Simulation summary

* AlN (space group F-43m), (110) surface, 10.8 Å film: r2SCAN (remark: doubtful: it includes the strain energy of another functional's geometry) γ_surf 2.5 J/m^2
* Ga (space group Cmce), (010) surface, 15.3 Å film: r2SCAN+D3(BJ) (remark: doubtful: it includes the strain energy of another functional's geometry) γ_surf 1.3 J/m^2 [lab value: Ga (Cmce): mean surface energy = 0.767 J/m² (283 to 293 K)]
* MgO, (001) facet, 8.4-Å-thick slab: rigid-ion Morse (force field) γ_surf 1.1 J/m^2 [lab value: surface energy = 1.2 J/m² ((001) face, extrapolated to 0 K, cleavage or contact angle)]
* Ta2NbSi6 (space group C222), (001) surface, 19.8 Å film: PBEsol (remark: doubtful: it includes the strain energy of another functional's geometry) γ_surf 2.7 J/m^2
* MgZnO2 (space group P3m1), (11-20) surface, 4.9 Å film: PBEsol (remark: doubtful: it includes the strain energy of another functional's geometry) γ_surf 1.4 J/m^2
* Mn2LaSi2 (space group #139), (101) facet, 11.1-Å-thick slab: PET-OMat-S (machine-learned potential) γ_surf 1.6 J/m^2
* HfO2 (space group Pca21), (010) surface, 15.2 Å film: MACE-MPA-0 (machine-learned potential) γ_surf 1.6 J/m^2
* Zr6CN5 (space group #65), (010) facet, 13.7-Å-thick slab: PBEsol γ_surf 1.5 J/m^2
* TiTaC (space group P3m1), (11-20) surface, 7.6 Å film: PET-OMat-S (machine-learned potential) γ_surf 2.8 J/m^2
* wurtzite CdSe, (10-10) facet, 3.7-Å-thick slab: MACE-MPA-0 (machine-learned potential) γ_surf 0.2 J/m^2
* Al2Li3 (space group #166), (0001) facet, 18.8-Å-thick slab: LDA (remark: doubtful: it includes the strain energy of another functional's geometry) γ_surf 2.1 J/m^2
* hexagonal CdS, (11-20) facet, 6.2-Å-thick slab: r2SCAN γ_surf 0.5 J/m^2
* Ag2Sc (space group #139), (001) facet, 4.5-Å-thick slab: PET-OMat-S (machine-learned potential) γ_surf 1.1 J/m^2
* AuCuSn8 (space group C222), (010) surface, 17.4 Å film: r2SCAN (remark: doubtful: it includes the strain energy of another functional's geometry) γ_surf 0.4 J/m^2
* AlGaO3 (space group #148), (0001) facet, 17.9-Å-thick slab: PBE+D3 (remark: doubtful: it includes the strain energy of another functional's geometry) γ_surf 1.7 J/m^2
* hcp Tc, (10-10) facet, 11.8-Å-thick slab: PET-OMat-S (machine-learned potential) γ_surf 2.6 J/m^2
* GaInN2 (space group R-3m), (11-20) surface, 4.8 Å film: PBE γ_surf 1.5 J/m^2
* AlInPSb (space group #156), (11-20) facet, 4.3-Å-thick slab: PBE γ_surf 0.3 J/m^2
* L12 FeNi3, (111) facet, 4.0-Å-thick slab: MEAM (force field) γ_surf 1.9 J/m^2
* CuLaSrO4 (space group #107), (100) facet, 3.8-Å-thick slab: r2SCAN (remark: doubtful: it includes the strain energy of another functional's geometry) γ_surf 1.0 J/m^2
* Al3Ga2InAs6 (space group #8), (010) facet, 18.3-Å-thick slab: PBEsol γ_surf 0.7 J/m^2
* MgHg2SeTe2 (space group #119), (100) facet, 9.2-Å-thick slab: PBEsol+D3(BJ) (remark: doubtful: it includes the strain energy of another functional's geometry) γ_surf 0.4 J/m^2
* Hg2ZnS2Se (space group #156), (11-20) facet, 8.3-Å-thick slab: LDA (remark: doubtful: it includes the strain energy of another functional's geometry) γ_surf 0.4 J/m^2
* BeGePAs (space group #160), (11-20) facet, 3.8-Å-thick slab: LDA (remark: doubtful: it includes the strain energy of another functional's geometry) γ_surf 0.8 J/m^2
* NiMoSi (space group #216), (110) facet, 5.9-Å-thick slab: BLYP (remark: doubtful: it includes the strain energy of another functional's geometry) γ_surf 1.2 J/m^2
* CoCu (space group P63/mmc), (10-10) surface, 4.3 Å film: PBE γ_surf 1.7 J/m^2
* NiTiGe2 (space group #31), (100) facet, 7.7-Å-thick slab: r2SCAN γ_surf 1.2 J/m^2
* PdAs2 (space group #205), (001) facet, 6.1-Å-thick slab: r2SCAN (remark: doubtful: it includes the strain energy of another functional's geometry) γ_surf 0.8 J/m^2
* W2NbSi6 (space group #12), (100) facet, 8.0-Å-thick slab: PBE γ_surf 2.2 J/m^2
* Co2Fe2Mn (space group #71), (001) facet, 18.4-Å-thick slab: PBEsol (remark: doubtful) γ_surf 3.0 J/m^2
* Hg2MgTe3 (space group #119), (100) facet, 9.2-Å-thick slab: PBE+D3(BJ) (remark: doubtful: it includes the strain energy of another functional's geometry) γ_surf 0.3 J/m^2
* TiMoC (space group I-4m2), (100) surface, 8.5 Å film: PBEsol γ_surf 2.4 J/m^2